{"compound": "gas-phase reaction Pt(vtms)(CO)3 → Pt(vtms)(CO)2 + CO", "system": "vtms: vinyltrimethylsilane", "method": "PBE0-D3(BJ)", "initial-state Pt-C bond length for the ligand that is lost [Å]": 1.937, "overall Wiberg-Mayer bond order between the leaving ligand and the rest of the complex": 0.74, "k_rel (relaxed force constant) of the bond undergoing dissociation [N/m]": 214, "Q_Bader(L), L = leaving ligand, reactant geometry [e]": -0.13, "D_e (frozen fragment geometries) [kJ/mol]": 159}